Calculated properties

Within HSE12s, the Hf2CuZn6 (10-10) surface [P-3m1] (9.2 Å film) is found to have a calculated band gap of 0.00 eV. Within hybrid DFT (HSE06), Sc4HfRu [P4/mmm] is found to have a calculated band gap of 0.00 eV. Zr8N2O3 [C2/m] was studied in HSE03, where its calculated band gap equals 0.00 eV. Within DFT (r2SCAN), the VPt4 (110) surface [I4/m] (4.3 Å film) is found to have a calculated band gap of 0.00 eV.